First-principles data

crystal, system, theory, remark, C_Q (e²qQ/h) of ⁶⁷Zn [MHz]
a-InGaZnO4 cooled at a rate of 270 × 10¹² K/s, "Zn atom (bonded to 5 O; 3.97 Å from the defect) at an O vacancy (charge 0; the missing O was bonded to 2 In and 1 Ga; nearest metals In at 1.7 Å, In at 2.1 Å, Ga at 2.4 Å, Ga at 3.1 Å and Ga at 3.4 Å)", HSE06 on r2SCAN geometries, such values missed their lab check; a learned potential made the glass; the structure isn't a minimum in HSE06, -14.8